DFT results

- Mo(110), with half a layer of O in threefold hollows (2×1), Al atom (bonded to O and 2 C, and to O of the surface) of intact adsorbed AlMe2(OiPr), coverage 0.89 per nm²: r²SCAN+rVV10 (remark: at best metastable, as a reacted form is lower) bond length Al-O 1.91 Å, shortest bond length Al-C 1.95 Å, longest bond length Al-C 1.97 Å, bond length Al-O (to the surface) 1.85 Å, height above the adsorbate-free surface's top heavy atom 1.7 Å
- hydroxylated α-Al₂O₃(0001) slab carrying 15.3 bridging OH groups per square nanometer of surface, Al atom (in C4H10AlO; bonded to O and C, and to 2 O of the surface) of the adsorbed product of the step O-H* + AlMe2(OiPr) → O-AlMe(OiPr)* + CH4, coverage 0.73 per nm²: r²SCAN+rVV10 (remark: the product may have lower forms) bond length Al-O 1.80 Å, bond length Al-C 1.97 Å, shortest bond length Al-O (to the surface) 1.77 Å, longest bond length Al-O (to the surface) 1.90 Å, height above the adsorbate-free surface's top heavy atom 1.3 Å
- α-cristobalite SiO2(101) with 4.9 single silanols per nm², Al atom (in C4H9AlO; bonded to O and C, and to 2 O of the surface) of the adsorbed product of the step O-AlMe(OiPr)* + H → O-Al(OiPr)(CH2)* + H2 (earlier: AlMe2(OiPr) monomer binds at O-H and loses Me as CH4), coverage 0.61 per nm²: r²SCAN+rVV10 (remark: the product may have lower forms) bond length Al-O 1.73 Å, bond length Al-C 1.93 Å, shortest bond length Al-O (to the surface) 1.72 Å, longest bond length Al-O (to the surface) 1.98 Å, height above the adsorbate-free surface's top heavy atom 0.9 Å
- adsorbate-free Ru (0001) facet, Al atom (bonded to O and 2 C, and to 3 Ru of the surface) of intact adsorbed AlMe2(OiPr), coverage 0.99 per nm²: r²SCAN+rVV10 (remark: at best metastable, as a reacted form is lower) bond length Al-O 1.77 Å, bond length Al-C 2.00 Å, shortest bond length Al-Ru (to the surface) 2.53 Å, longest bond length Al-Ru (to the surface) 2.62 Å, height above the adsorbate-free surface's top heavy atom 2.0 Å
- gaseous isopropoxodimethylaluminium (AlMe2(OiPr)), Al atom (bonded to O and 2 C), isolated molecule: r²SCAN+rVV10 bond length Al-O 1.70 Å, shortest bond length Al-C 1.94 Å, longest bond length Al-C 1.95 Å
- Si(100)-(2×1), with one Cl on each dimer atom, Al atom (in C4H10AlO; bonded to O and C, and to Cl of the surface) of reacted AlMe2(OiPr) (split into C4H10AlClO (with Cl from the slab, with no bond to the surface) and CH3 (on Si)), coverage 0.85 per nm²: r²SCAN+rVV10 (remark: other products may be lower) bond length Al-O 1.68 Å, bond length Al-C 1.93 Å, bond length Al-Cl (to the surface) 2.11 Å, height above the adsorbate-free surface's top heavy atom 2.9 Å
- amorphous HfO₂ bearing 6.7 OH groups per square nanometer, Al atom (bonded to O and 2 C, and to O of the surface) of intact adsorbed AlMe2(OiPr), coverage 0.84 per nm²: r²SCAN+rVV10 (remark: one small patch, and a learned potential made the glass) bond length Al-O 1.83 Å, bond length Al-C 1.96 Å, bond length Al-O (to the surface) 1.86 Å, height above the adsorbate-free surface's top heavy atom -1.1 Å